Task: estimate the r²SCAN result for monoclinic Ba₃WO₆ (C2/m).
Answer: energy above hull 30 meV/atom, cohesive energy 6.02 eV/atom, density 6.78 g/cm³ and formation energy with spin-orbit coupling -2.904 eV/atom